DFT results

ZnGaInO4, struck O lattice atom, layered, Ga/Zn ordering, b < a < c, PKA with 2 Ga and 2 Zn nearest neighbours, 182 atoms, 0 K, fired about 3° off the backward direction of one bond, 62° from the closest bond, 102° from [001], track passing 1.0 Å from the O atom 4.2 Å ahead, one simulation of a 15.7 eV kick by r2SCAN molecular dynamics (remark: may be off, as a trajectory didn't conserve energy well) → primary knock-on atom (PKA) kinetic energy E_k at a simulation time of 2.45 fs 14.97 eV, primary knock-on atom (PKA) kinetic energy E_k at a simulation time of 4.09 fs 14.17 eV, primary knock-on atom (PKA) kinetic energy E_k at a simulation time of 5.75 fs 13.35 eV, primary knock-on atom (PKA) kinetic energy E_k at a simulation time of 8.34 fs 12.28 eV, primary knock-on atom (PKA) kinetic energy E_k at a simulation time of 12.9 fs 10.47 eV, primary knock-on atom (PKA) kinetic energy E_k at a simulation time of 18.87 fs 7.19 eV